First-principles data

Q: What does r2SCAN+rVV10 give for CdBr$_{2}$Cl$_{3}$ in P$\bar{1}$?
A: The density is 3.68 g/cc, the ΔE vs. competing phases is 51 meV per atom and the E$_{coh}$ is 2.08 eV per atom.

Task: estimate the r2SCAN+rVV10 result for In$_{4}$As$_{2}$S$_{3}$ in Cc.
Answer: density 4.72 g/cc, ΔE vs. competing phases 61 meV per atom and E$_{coh}$ 3.41 eV per atom

Q: What does DFT-r2SCAN give for Zn$_{3}$MgS$_{4}$ in C2?
A: The density is 4.07 g/cc, the ΔE vs. competing phases is 172 meV per atom and the E$_{coh}$ is 3.23 eV per atom.

Q: What does r2SCAN+U give for VMnO$_{3}$ in Cc?
A: The density is 4.88 g/cc and the ΔE vs. competing phases is 68 meV per atom.

Task: estimate the DFT-r2SCAN result for WHf$_{3}$N$_{6}$ in R$\bar{3}$.
Answer: density 10.89 g/cc, ΔE vs. competing phases 9 meV per atom and E$_{coh}$ 7.05 eV per atom

Task: estimate the DFT-r2SCAN result for RuGa$_{5}$O$_{4}$ in C2/m.
Answer: density 7.07 g/cc, ΔE vs. competing phases 80 meV per atom and density of states at the Fermi level 0.05 per eV per atom

Task: estimate the r2SCAN+rVV10 result for TaGa$_{2}$Se$_{5}$ in P1.
Answer: density 5.95 g/cc, ΔE vs. competing phases 44 meV per atom and E$_{coh}$ 4.23 eV per atom

Task: estimate the r2SCAN+rVV10 result for SnBi$_{2}$S$_{5}$ in P2$_{1}$/m.
Answer: density 5.37 g/cc, ΔE vs. competing phases 45 meV per atom and E$_{coh}$ 3.43 eV per atom

Task: estimate the r2SCAN+rVV10 result for Zr$_{2}$CO$_{6}$ in P$\bar{1}$.
Answer: density 4.39 g/cc, ΔE vs. competing phases 49 meV per atom and E$_{coh}$ 7.03 eV per atom

Q: What does r2SCAN+rVV10 give for Sn$_{2}$ZnSb$_{2}$ in P3m1?
A: The density is 6.23 g/cc, the ΔE vs. competing phases is 130 meV per atom, the E$_{coh}$ is 2.78 eV per atom and the density of states at the Fermi level is 0.21 per eV per atom.

Q: What does r2SCAN+U give for Sc$_{2}$O$_{3}$ in Immm (NSP calculation)?
A: The density is 3.65 g/cc.
In experiments on Sc2O3 (cubic, Ia-3), the density is 3.841 g/cm³ (theoretical density).

Q: What does DFT-r2SCAN give for Al$_{5}$Ga$_{3}$Fe$_{2}$ in R$\bar{3}$m?
A: The density is 4.41 g/cc, the ΔE vs. competing phases is 117 meV per atom, the E$_{coh}$ is 3.63 eV per atom and the density of states at the Fermi level is 0.27 per eV per atom.

Q: What does DFT-r2SCAN give for Ga$_{2}$ZnCo$_{5}$MoHf in C2/m?
A: The density is 10.00 g/cc, the ΔE vs. competing phases is 51 meV per atom, the E$_{coh}$ is 4.47 eV per atom and the density of states at the Fermi level is 0.36 per eV per atom.

Q: What does DFT-r2SCAN give for Mg4SnB2 in C2/m?
A: The density is 3.37 g/cc, the ΔE vs. competing phases is 57 meV per atom, the E$_{coh}$ is 3.34 eV per atom and the density of states at the Fermi level is 0.29 per eV per atom.

Task: estimate the r2SCAN+rVV10 result for MgCoTe3 in P21.
Answer: density 5.78 g/cc, ΔE vs. competing phases 98 meV per atom, E$_{coh}$ 3.29 eV per atom and density of states at the Fermi level 0.17 per eV per atom

Task: estimate the r2SCAN+rVV10 result for Ni2SbP in Pbcm.
Answer: density 7.72 g/cc, ΔE vs. competing phases 82 meV per atom, E$_{coh}$ 4.36 eV per atom and density of states at the Fermi level 0.48 per eV per atom

Task: estimate the DFT-PBEsol result for Tc$_{4}$TaZr$_{3}$C$_{4}$ in Pma2.
Answer: density 9.57 g/cc, ΔE vs. competing phases 63 meV per atom and density of states at the Fermi level 0.43 per eV per atom

Q: What does DFT-r2SCAN give for ReMgF$_{6}$ in R$\bar{3}$?
A: The density is 5.13 g/cc, the ΔE vs. competing phases is -44 meV per atom and the E$_{coh}$ is 4.72 eV per atom.

Q: What does r2SCAN+rVV10 give for Co$_{2}$CuSe$_{3}$ in R3m (NSP calculation)?
A: The density is 7.21 g/cc, the E$_{coh}$ is 3.85 eV per atom and the density of states at the Fermi level is 0.442 per eV per atom.

Q: What does r2SCAN+U give for Fe$_{3}$O$_{4}$ in Imma?
A: The density is 5.05 g/cc and the ΔE vs. competing phases is 19 meV per atom.
Experiment gives Fe3O4 (Fd-3m) a density of 5.18 g/cm³ (298 K).

Q: What does r2SCAN+rVV10 give for GaReI6 in P-1?
A: The density is 5.09 g/cc, the ΔE vs. competing phases is 26 meV per atom and the E$_{coh}$ is 2.75 eV per atom.

Q: What does r2SCAN+rVV10 give for In$_{2}$GeSe$_{2}$ in P3m1?
A: The density is 5.45 g/cc, the ΔE vs. competing phases is 1 meV per atom and the E$_{coh}$ is 3.47 eV per atom.

Q: What does DFT-r2SCAN give for Be$_{2}$BaN$_{2}$ in I4/mcm?
A: The density is 4.53 g/cc, the ΔE vs. competing phases is -109 meV per atom and the E$_{coh}$ is 4.99 eV per atom.

Task: estimate the r2SCAN+rVV10 result for ZrO$_{4}$C in C2/m.
Answer: density 3.81 g/cc, ΔE vs. competing phases 56 meV per atom and E$_{coh}$ 6.72 eV per atom

Task: estimate the r2SCAN+rVV10 result for TlFeTe₂ in C2/m, #12.
Answer: density 6.96 g/cc and E$_{coh}$ 3.26 eV per atom

Task: estimate the DFT-r2SCAN result for TiNaSi$_{2}$O$_{6}$ pyroxene in C2/c.
Answer: density 3.38 g/cc, ΔE vs. competing phases -15 meV per atom and E$_{coh}$ 6.17 eV per atom

Task: estimate the r2SCAN+rVV10 result for Ge$_{5}$OSe$_{4}$ in P$\bar{3}$.
Answer: density 5.24 g/cc, ΔE vs. competing phases 47 meV per atom and E$_{coh}$ 3.83 eV per atom

Q: What does DFT-r2SCAN give for Ag2CdGeO4 in P2/c?
A: The density is 7.21 g/cc, the ΔE vs. competing phases is 5 meV per atom and the E$_{coh}$ is 3.84 eV per atom.

Q: What does r2SCAN+U give for Ni2IrO5 in P21/c?
A: The density is 8.21 g/cc, the ΔE vs. competing phases is 63 meV per atom and the density of states at the Fermi level is 0.41 per eV per atom.

Q: What does DFT-r2SCAN give for CuFe$_{2}$Zr in P$\bar{4}$m2?
A: The density is 7.82 g/cc, the ΔE vs. competing phases is 26 meV per atom, the E$_{coh}$ is 4.87 eV per atom and the density of states at the Fermi level is 0.55 per eV per atom.

Task: estimate the r2SCAN+rVV10 result for Os$_{2}$ScAs in Fm$\bar{3}$m.
Answer: density 14.08 g/cc, ΔE vs. competing phases 711 meV per atom, E$_{coh}$ 6.21 eV per atom and density of states at the Fermi level 0.11 per eV per atom

Q: What does DFT-r2SCAN give for Pt$_{5}$CrNb in Pm?
A: The density is 17.39 g/cc, the ΔE vs. competing phases is 60 meV per atom, the E$_{coh}$ is 6.00 eV per atom and the density of states at the Fermi level is 0.71 per eV per atom.